DFT results

At the PBEsol+DMFT level, tetragonal Co2NiGa (space group P4/mmm, no. 123) (on the lattice of Pt2NiGa) shows a maximum long-time d-shell magnetic moment in the paramagnetic phase of 1.448 μ_B, a maximum equal-time d-shell moment of 1.796 μ_B and an effective mass enhancement of 6.345.
At the PBEsol+DMFT level, trigonal FeCo2Pd (space group P3m1, no. 156) shows a maximum long-time d-shell magnetic moment in the paramagnetic phase of 2.228 μ_B and a maximum equal-time d-shell moment of 2.607 μ_B.
According to PBEsol+DMFT, orthorhombic RuNi3Cu4 (space group Cmm2, no. 35) (+1.12% shear strain between [010] and [100]) has a maximum long-time d-shell magnetic moment in the paramagnetic phase of 0.438 μ_B, a maximum equal-time d-shell moment of 1.518 μ_B and an effective mass enhancement of 1.774.
According to PBEsol+DMFT, Heusler Co2MnGa (+3.6% biaxial strain in the (001) plane, other dimensions held) has a maximum long-time d-shell magnetic moment in the paramagnetic phase of 3.377 μ_B and a maximum equal-time d-shell moment of 3.574 μ_B.